Computed values

ordered Hf$_{0.5}$Zr$_{0.5}$O$_2$ (Pc), titanium substitutional on hafnium complexed with a magnesium substitutional on hafnium, polar orthorhombic phase, Hf and Zr in alternate (001) planes, charge 0, atom: O with 1 O at 1.50 Å, 1 Mg at 2.03 Å and 2 Zr at 2.34 to 2.36 Å, 2.0 Å from the defect / HSE06 ΔSCF on r2SCAN geometries (remark: such values missed their lab check) / O 1s binding energy shift with respect to the corresponding site in the pristine bulk: 2.24 eV / O 1s core-level binding energy shift relative to the average over O sites in the perfect crystal: 2.47 eV
α-quartz SiO2(10-10) with 7.6 vicinal silanols per nm², after replacing 7.6 OH per nm² by Cl, 1.31 nm² supercell / RPBE//r2SCAN+rVV10 / shift of the vacuum level from the unmodified surface, relative to the potential deep in the slab: 0.30 eV
GeSe$_2$ glass, reaction Ge-Se + NH3 → Ge-NH2 + H-Se of one molecule with one Ge-Se bond, scission of a representative 2.35 Å bond, with 4 Se around the attacked germanium and 2 Ge subtending 107° at the leaving selenium / r2SCAN on r2SCAN+rVV10 geometries (remark: the same calculation in r2SCAN+rVV10 missed its lab check on reaction energies; a learned potential made the glass) / energy of reaction from the separated gas molecule and glass, negative when energetically favored: 1.00 eV
Ni grown on Ni(111) by thermal ALD with NiCp2 as the precursor and N$_2$H$_4$ as the co-reactant, doses: 10 Pa for 2 s then 100 Pa for 10 s, with 5 s purges / a mean-field microkinetic model on optB88-vdW//rev-vdW-DF2 (worse than guessing on published processes) (remark: this model missed its lab check; the model has no sink for the precursor's carbon, so any that stays limits growth; saturation is unsure, as dense layers rebuild the surface; self-limited growth, with solid Ni3N (which is unstable to its elements at 300 °C, and so stands for an impure film) favoured) / net growth per cycle (GPC) of Ni at 300 °C: 1.6 atoms/nm²
Co1 Si2 (Fm$\bar{3}$m), hafnium substitutional on silicon / r2SCAN meta-GGA (remark: not checked against measurements) / defect formation energy of dissolved Hf, chemical potentials fixed by bulk Hf and bulk Si: 0.71 eV
a-In–Ga–Zn–O with cation ratio In:Ga:Zn = 5:1:6, Ga atom (bonded to 4 O; 3.09 Å from the defect) at interstitial H (charge -1; as a hydroxyl; nearest metals In at 2.6 Å, In at 2.6 Å, In at 2.6 Å, Ga at 2.7 Å and Zn at 2.9 Å) / HSE06 on r2SCAN geometries (remark: such values missed their lab check; a learned potential made the glass; it may ionize in a larger cell; metals trap two of the electrons, and in HSE06 such forms are almost never as stable as charge +1; includes a lasting rearrangement of the glass; the sign means little, as η is near 1) / ⁷¹Ga QCC (C_Q): 23.4 MHz
non-crystalline In-Zn oxide of metal composition In:Zn = 1:2, O atom (neighbours Zn at 1.94 Å (which has 4 O), Zn at 1.97 Å (4 O), Zn at 2.00 Å (4 O), In at 2.19 Å (4 O); 3.15 Å from the defect) at an O vacancy (charge 0; the missing O was bonded to 1 In and 3 Zn; nearest metals Zn at 1.6 Å, In at 1.6 Å, Zn at 2.2 Å, Zn at 2.8 Å and In at 3.3 Å), broadening = 1 eV, energy calibrated to expt. ZnO peak / LAK with a full core hole on r2SCAN geometries (remark: not checked against measurements; a learned potential made the glass; it may ionize in a larger cell) / absolute height of the 1st of 3 peaks in the oxygen K-edge absorption spectrum: 0.98 Mb / σ$_{abs}$ at O K-edge peak 2 of 3: 0.77 Mb / O K-edge absorption cross section at the 3rd of 3 peaks: 0.78 Mb
HfO2, recoiling O atom, monoclinic baddeleyite structure, axes a < b < c, β = 99°, bonded to 3 Hf, 192-atom cell at 0 K, kicked about 3° off [-100], 59° from pointing at a bonded neighbour, on a line that passes 1.0 Å from the Hf atom 3.4 Å ahead, one trajectory after a recoil of 42.8 eV / r2SCAN molecular dynamics (remark: the pseudopotentials are a few % off in the closest collision) / E$_{kin}$ of the PKA at 311.99 fs: 0.18 eV / E$_{kin}$ of the PKA at 469.48 fs: 0.00 eV
Pt substituted for one N atom 2.4 Å below the N-terminated ε-TaN(10$\bar{1}$1) surface / BEEF-vdW on rescaled rev-vdW-DF2 geometries (remark: the same calculation in rev-vdW-DF2 missed its lab check on pure metals; metastable, as a structure with a displaced host atom lies over 1 eV lower) / E$_{sub}$(Pt_N), references solid Pt and gaseous NH$_3$ − 3/2 H$_2$: 6.31 eV / solute segregation energy (zero at the corresponding site 4.8 Å deep, negative where this site is more stable): -0.27 eV
gas-phase ion-pair formation e⁻ + Si(OMe)3(dmp) → Si(OMe)3⁻ + dmp⁺ (rearranged) + e⁻, dmp: 3-dimethylaminopropyl / B2GP-PLYP-D3(BJ)//ωB97X-D3(BJ) (remark: not checked against measurements) / 0 K thermochemical threshold energy: 7.57 eV
β-Si$_3$N$_4$(10$\bar{1}$0) functionalized with NH$_2$ at 4.5/nm² and NH at 4.5/nm², band of the wag of NH2 bonded to Hf and Si (mixed with the symmetric N-C stretch of CH3 bonded to N; one mode per cell) at the reacting site after the step N-H* + Hf(NMe2)4 → N-Hf(NMe2)3* + HNMe2, 1.3 nm² surface cell / DFT (PBEsol) (remark: such values missed their lab check in r2SCAN+rVV10; the product may have lower forms) / vibrational frequency in the harmonic approximation: 954 cm^-1
Ru (P6$_3$/mmc), random substitution of ruthenium by manganese, 12.0 defects per 100 lattice sites, initialized ferromagnetically, no phonons, orientationally averaged, Mott two-current model without spin mixing / LDA + Kubo-Greenwood on PBEsol geometries (remark: the extrapolation to zero broadening is over 20% unsure; spin mixing could raise it; functionals differ widely on it) / ρ$_{res}$: 3.0 μΩ-cm / concentration-normalised residual resistivity of the defects: 0.25 μΩ cm per % of sites
ordered Mg$_{0.5}$Zn$_{0.5}$Se (P$\bar{4}$m2), phosphorus interstitial, ordered phase of the alloy / DD-RSH-CAM (remark: a lower state may be missing; the guest may have taken a host atom's site; a further charge may be stable; this method missed its lab check) / maximum stable charge state, q$_{max}$: 3 e
an adlayer of RuCp on Al/Ru-terminated RuAl(110), 1.77 nm² cell / rev-vdW-DF2 (remark: not checked against measurements; at best metastable in rev-vdW-DF2; a forced packing, past saturation) / adlayer formation energy per adsorbate at 4.5/nm², with bulk Ru, gaseous CH$_4$ and gaseous H$_2$ as reference states: 5.70 eV
clean Mo(110), band of the umbrella of CH3 bonded to C (mixed with the C-C stretch of CH2 bonded to C and Ru; scissor of CH2 bonded to C and Ru; the lower in wavenumber of 2 such; one mode per cell) at the reacting site after the step Ru(dmbd)(CO)3 → Ru(dmbd)(CO)2* + CO* (dmbd = 2,3-dimethylbutadiene), 1.1 nm² surface cell / DFT (PBEsol) (remark: not checked against measurements; the product may have lower forms) / IR band intensity per simulation cell (electric field along the surface normal): 0.0 km/mol
a-In–Ga–Zn–O with cation ratio In:Ga:Zn = 2:1:2, O atom (bonded to 2 In and 2 Zn; to 2 In and 1 Zn without the defect; 3.46 Å from the defect) at an O vacancy (charge +2; the missing O was bonded to 1 In, 1 Ga and 1 Zn; nearest metals Ga at 1.9 Å, Zn at 2.0 Å, In at 2.6 Å, Ga at 3.3 Å and Ga at 3.3 Å) / HSE06 on r2SCAN geometries (remark: such values missed their lab check; a learned potential made the glass; includes a lasting rearrangement of the glass) / ¹⁷O C_Q: -2.07 MHz